Simulation summary

Q: What does r2SCAN+rVV10 give for ScNi3PtAu (R3m) (remark: doubtful: the cell and its end members may not have kept one structure)?
A: The ScNi4Au–ScPt4Au mixing energy (F-43m endmembers as reference) is -46.42 meV atom⁻¹.

Task: estimate the DFT-LDA result for ScNiPt3Au (R3m) (remark: doubtful: it includes the strain energy of another functional's geometry).
Answer: ScNi4Au–ScPt4Au mixing energy (F-43m endmembers as reference) -56.16 meV atom⁻¹